Computed values

r2SCAN+D3(BJ) gives I substituting for Te (6-fold site) in Te4O9 [R-3] (1 in 8) a net spin moment of the cell of 0.999 μB and a largest spin moment on one atom of 0.145 μB.